First-principles data

- CsCuCdSe₂ (cesium copper cadmium selenide) in Cmme: r²SCAN Debye temperature ΘD from the average sound velocity 143.4 K
- CsSbF₄ in C2, (100)-oriented surface, thickness t = 3.8 Å: HSE E_vac − E_VBM 7.59 eV
- Sc₃Ir₂Sn intermetallic in P4/mmm, (101)-oriented surface, thickness t = 9.0 Å: HISS+SOC D(E) averaged from about 0.2 eV below to about 0.2 eV above EF 0.321 states/eV per atom
- YRu₂Ga₂C (yttrium ruthenium gallium carbide) in P4/mmm, neutral gallium vacancy, cell size N_atoms = 24: r²SCAN mean outward NN displacement Δr around the defect 0.017 angstrom, greatest distance moved by any host atom 0.102 angstrom
- LaNiIn intermetallic in P6̄2m, (101̄0)-oriented surface, thickness t = 12.8 Å: PET-OMat-S (machine-learned potential) surface formation energy 0.92 J/m2
- RhSn4 in I41/acd: HISS theoretical VBM–CBM gap 0.00 eV
- NbNi₃ intermetallic in P6₃/mmc, (0001)-oriented surface, thickness t = 4.3 Å: GGA-PBEsol D(E) averaged from about 0.2 eV below to about 0.2 eV above EF 0.481 states/eV per atom
- Ti₄Pd₅Zn intermetallic in P4/mmm, neutral titanium vacancy (site 2 of 2), cell size N_atoms = 40: WC D(E) averaged from about 0.4 eV below to about 0.4 eV above EF 1.008 states/eV per atom
- NbW3Mo2 in P4/mmm, Hf substituting for W (next to 8 W), 1 in 12: SOGGA D(E) averaged from about 0.4 eV below to about 0.4 eV above EF 0.457 states/eV per atom
- Sc₂BiSe (scandium bismuth selenide) in R3̄m, scandium-site tantalum, substitution level 1/14: GGA-PBEsol D(E) averaged from about 0.4 eV below to about 0.4 eV above EF 0.464 states/eV per atom
- Hf₂Ge (hafnium germanide) in I4/mcm, hafnium-site gold, substitution level 1/16: GGA-PBEsol D(E) averaged from about 0.4 eV below to about 0.4 eV above EF 0.550 states/eV per atom
- CaRuPd₂Ga₄ intermetallic in R3̄m, neutral gallium antisite on the palladium site, cell size N_atoms = 32: GGA-PBEsol D(E) averaged from about 0.4 eV below to about 0.4 eV above EF 0.372 states/eV per atom
- Nb₄C₅ (niobium carbide) in I4/m: DFT-LDA D(E) averaged from about 0.4 eV below to about 0.4 eV above EF 0.409 states/eV per atom
- Cs3H2F in I4/mmm, (100) surface, 4.3 Å film: HSE electron affinity χ 0.55 eV
- Y₂BiO₂ (yttrium bismuth oxide) in I4/mmm, oxygen-site nitrogen, substitution level 1/10: HSE (remark: doubtful) D(E) averaged from about 0.4 eV below to about 0.4 eV above EF 0.119 states/eV per atom
- FeSi (iron silicide) in Pm3̄m: PBEsol+SOC D(E) averaged from about 0.4 eV below to about 0.4 eV above EF 0.507 states/eV per atom
- Ga4Al4P7As in P1, neutral Al-on-Ga antisite (site 2 of 4), 32-atom cell, from the pure elements: HSE (remark: doubtful: it includes the strain energy of another functional's geometry) E_f -0.45 eV
- NbV₂C (niobium vanadium carbide) in Cmcm, (010)-oriented surface, thickness t = 13.2 Å: r²SCAN WF 3.94 eV
- Al₃P₂As in P4̄m2, neutral aluminum antisite on the arsenic site, 48-atom supercell, referenced to the pure elements: r²SCAN E_f 3.99 eV
- Ti₄O₅ (titanium oxide) in I4/m: PET-OMat-S (machine-learned potential) cell volume per atom 10.2 A^3/atom
- Al₈Si (aluminum silicide) in I4/mmm, (101)-oriented surface, thickness t = 10.8 Å: HSE12 (remark: doubtful) D(E) averaged from about 0.2 eV below to about 0.2 eV above EF 0.312 states/eV per atom
- SrNiSn₂Ge (strontium nickel tin germanide) in I4mm: AM05 D(E) averaged from about 0.4 eV below to about 0.4 eV above EF 0.324 states/eV per atom
- NbN (niobium nitride) in I4₁md, (110)-oriented surface, thickness t = 6.1 Å: DFT-LDA electron affinity χ 3.17 eV
- Ba₂CuO₃ (barium copper oxide) in Immm, oxygen-site bromine (next to 2 Cu), substitution level 1/15: HSE (remark: doubtful: the cells may differ in a second way, such as a distortion that only some of them made, so their differences needn't come from the stated change) substitution energy E_sub 1.08 eV